First-principles data

When CaO2 in Pa-3 is calculated with PBEsol (remark: doubtful), the electron effective mass m* is 3.25 m0.
We ran HSE06+D3 on C2H6Cd in P21/c and found that its electron effective mass m* is 0.98 m0.
We ran rMGGAC on KSbTe2 in R3m and found that its electron effective mass m* is 0.21 m0.
When sodium silver thallium fluoride (Na2AgTlF6) in R3 (under biaxial strain of -3% in the (11-20) plane, other dimensions fixed) is calculated with HSE06, the electron effective mass m* is 0.60 m0.
We ran SCAN on indium lithium oxide (InLiO2) in P63/mmc (keeping the YLiO2 lattice) and found that its electron effective mass m* is 0.30 m0.
When Mg2SnGe2O8 in C2/m is calculated with mBJ, the electron effective mass m* is 0.44 m0.
When Ruddlesden-Popper Ba2ZrO4 (+1.5% shear, axes [001] and [100]) is calculated with PBEsol (remark: doubtful), the electron effective mass m* is 0.52 m0.
We ran r2SCAN on α-zinc pyrovanadate in C2/c (remark: doubtful) and found that its electron effective mass m* is 2.74 m0.
We ran SCAN+rVV10 on CaMnCl6 in R-3 and found that its electron effective mass m* is 2.78 m0.
We ran LDA on half-Heusler TiPtGe in F-43m and found that its electron effective mass m* is 0.53 m0.
When hexagonal tungstic oxide in P6/mmm (biaxially strained by -1% in the (11-20) plane) is calculated with LAK, the electron effective mass m* is 0.30 m0. In the lab, unstrained WO3 (P21/c) shows an electron mass of 0.9 m_e (298 K, approximate value).
When C4F6 in R-3m (under 6 GPa) is calculated with r2SCAN+D3(BJ) (remark: doubtful), the electron effective mass m* is 3.08 m0.